Simulation summary

LAK on r²SCAN geometries gives an In atom (bonded to 5 O; to 6 O without the defect; 3.04 Å from the defect) at an O vacancy (charge +2; the missing O was bonded to 2 In, 1 Ga and 1 Zn; nearest metals Ga at 2.2 Å, Zn at 2.4 Å, In at 2.4 Å, In at 3.0 Å and Zn at 3.4 Å) in amorphous InGaZnO₄ (remark: such values missed their lab check, which had only other elements; a learned potential made the glass; the sign means little, as η is near 1) a ¹¹⁵In C_Q of 321 MHz.